[r2SCAN+rVV10] trigonal SnS2(0001)/monoclinic Te2O5(10-1): ideal work of separation (W_sep) = 0.337 J/m2, shortest distance across the interface = 1.52 angstrom, interface dipole potential = -1.51 eV